{"formula": "CdAg2SiSe2S2", "sg": "C2, #5", "xc": "r²SCAN", "theoretical density [g/cm^3]": 5.03, "energy relative to competing phases [meV/atom]": 33, "E_coh per atom [eV/atom]": 3.30}
{"formula": "Bi3OTe3", "sg": "P6_3/m, #176", "case": "(10-12) slab", "xc": "r²SCAN+rVV10", "work function Φ [eV]": 4.2}
{"formula": "GaHgSbTe", "sg": "R3m, #160", "xc": "Boltzmann equation in r²SCAN+rVV10", "remark": "without scattering by electrons", "ratio of maximum to minimum directional lattice thermal conductivity at 300 K from the Boltzmann transport equation with the r2SCAN functional": 1.86, "smallest eigenvalue of the κ_L tensor at 300 K (r2SCAN-BTE) [W/(m K)]": 1.15, "mean κ_lat at T = 300 K obtained by solving the phonon Boltzmann equation with r2SCAN force constants [W/(m K)]": 1.81}
{"formula": "MgDy4S7", "sg": "C2/m, #12", "xc": "the Bethe-Salpeter equation for an X-ray absorption spectrum (on r²SCAN's bands)", "BSE absorption cross-section at the first S K-edge peak [Mb]": 0.21}